Task: estimate the r2SCAN ΔSCF on r2SCAN+rVV10 geometries result for a C atom (in C2H6HfO2; bonded to 3 H and O; 0.9 Å above the adsorbate-free surface's top heavy atom) of the adsorbed product of the step O-H* + O-Hf(OMe)3* → (O)2Hf(OMe)2* + MeOH (earlier: Hf(OMe)4 monomer binds at O-H and loses OMe as MeOH) on amorphous SiO2 with 4.1 OH groups/nm² (coverage = 0.69/nm2) (remark: not checked against measurements; one small patch, and a learned potential made the glass; the surface is metastable, as it has a lower form; the product may have lower forms).
Answer: C 1s core-level shift vs. C bonded to 3 H and O in gaseous hafnium tetramethoxide 0.60 eV, initial-state part of the C 1s shift (relative to C bonded to 3 H and O in gaseous Hf(OMe)4) 1.25 eV and final-state (screening) part of the C 1s shift (relative to C bonded to 3 H and O in gaseous Hf(OMe)4) -0.65 eV